At the HSE06 with r²SCAN's spin-orbit shift level, a bilayer with MoSeS on top of HfS2 shows a calculated bandgap of HfS2 of 2.007 eV and a calculated bandgap of MoSeS of 1.938 eV.

According to HSE06 with r²SCAN's spin-orbit shift, a bilayer with PtSSe on top of MgPSe3 has a calculated bandgap of MgPSe3 of 3.039 eV and a calculated bandgap of PtSSe of 2.111 eV.

At the HSE06 with r²SCAN's spin-orbit shift level, MgAl2Se4 on WSi2N4 shows a calculated bandgap of WSi2N4 of 2.730 eV and a calculated bandgap of MgAl2Se4 of 2.101 eV.

According to HSE06 with r²SCAN's spin-orbit shift, MoTe2 on MoSe2 has a calculated bandgap of MoSe2 of 1.795 eV and a calculated bandgap of MoTe2 of 1.367 eV.

At the HSE06 with r²SCAN's spin-orbit shift level, a bilayer with In2Se3-oct on top of GeSe (remark: unreliable, as it has next to no gap) shows a calculated bandgap of GeSe of 1.819 eV and a calculated bandgap of In2Se3-oct of 1.504 eV.

According to HSE06 with r²SCAN's spin-orbit shift, a bilayer with In2Se3-oct on top of MoO3 (remark: unreliable, as it has next to no gap) has a calculated bandgap of MoO3 of 3.037 eV and a calculated bandgap of In2Se3-oct of 1.504 eV.

According to HSE06 with r²SCAN's spin-orbit shift, a bilayer with CdI2 on top of HfSe2 has a calculated bandgap of HfSe2 of 1.132 eV and a calculated bandgap of CdI2 of 3.116 eV.

At the HSE06 with r²SCAN's spin-orbit shift level, a bilayer with GaSe on top of SnS2 shows a calculated bandgap of SnS2 of 2.457 eV and a calculated bandgap of GaSe of 2.983 eV.

According to HSE06 with r²SCAN's spin-orbit shift, Mo0.5W0.5Se2 on WSSe has a calculated bandgap of WSSe of 1.904 eV and a calculated bandgap of Mo0.5W0.5Se2 of 1.759 eV.

At the HSE06 with r²SCAN's spin-orbit shift level, a bilayer with ZrSeS on top of antimonene (remark: unreliable, as it has next to no gap) shows a calculated bandgap of antimonene of 1.466 eV and a calculated bandgap of ZrSeS of 1.376 eV.

According to HSE06 with r²SCAN's spin-orbit shift, a bilayer with GeH on top of MgPSe3 has a calculated bandgap of MgPSe3 of 3.039 eV and a calculated bandgap of GeH of 1.952 eV.

According to HSE06 with r²SCAN's spin-orbit shift, a bilayer with GaS on top of MgAl2S4 has a calculated bandgap of MgAl2S4 of 3.018 eV and a calculated bandgap of GaS of 3.297 eV.